DFT results

Sb4S3Se3 (Pmn21) by PBE+D3(BJ) → hole effective mass mh* harmonically averaged over directions 0.864 mₑ
BiSb3Se6 (Cm), neutral Bi_Sb center (site 3 of 3), supercell of 30 atoms by r²SCAN+D3(BJ) → average outward movement of the atoms coordinating the defect site 0.054 angstrom, greatest distance moved by any host atom 0.094 angstrom
SnGeSi4 (P3m1), (11-20) surface, 8.1 Å film, hydrogen-capped by HSE06@PBE → E_vac − E_VBM 5.00 eV
Ba4Zr2SnPbO12 (I4/mmm) by PBEsol → calculated VBM–CBM gap 1.29 eV
(110) Pb2OFCl surface (Cmme), d_slab = 8.0 Å by HSE06 → calculated minimum vertical band gap 3.558 eV
La4MgZn3 (Im-3m) by PET-MAD-S 1.6 (machine-learned potential) → B0 39 GPa
Mg2AsH (P4/mmm), neutral As vacancy, 32-atom cell by PBEsol → average outward movement of the atoms coordinating the defect site 0.018 angstrom, greatest distance moved by any host atom 0.104 angstrom
MoSeTe (P63mc), sheet, 1 layer by PBE+D3(BJ) (remark: doubtful) → E_vac − E_VBM 5.46 eV
NaCrSe2 (R-3m) by TPSS → maximum atom-resolved spin moment 3.047 Bohr magnetons [measured: ordered moment 2.36 μB (for Cr, powder neutron diffraction)]
GeSi2O6 (C2), Bi_Si center, 1-in-8 replacement by r2SCAN → net magnetic moment of the simulation cell (spin only) 1 Bohr magnetons, maximum atom-resolved spin moment 0.301 Bohr magnetons
Pd2GeSi (Pmc21), (010) surface, 6.3 Å film by optB86b-vdW (remark: doubtful: it includes the strain energy of another functional's geometry) → γ_surf 1.70 J/m^2
cubic zirconium mononitride by r²SCAN+rVV10 → near-Fermi-level density of states (DOS, window half-width ≈ 0.4 eV) 0.311 states/eV per atom
CdZnSiO4 (I212121), neutral Vac_Cd center, supercell size: 28 atoms, reference: pure elements by MACE-MPA-0 (machine-learned potential) → E_f 4.83 eV
(100) Ga3AsSb2 surface (Imm2), d_slab = 4.2 Å by PBEsol → calculated minimum vertical band gap 1.360 eV
(10-11) GeSb2Se4 surface (R-3m), d_slab = 3.5 Å by LDA → near-Fermi-level density of states (DOS, window half-width ≈ 0.2 eV) 0.386 states/eV per atom
NbSiC2 (P63mc), neutral C_Si center, supercell of 32 atoms by r2SCAN → average outward movement of the atoms coordinating the defect site -0.219 angstrom, greatest distance moved by any host atom 0.371 angstrom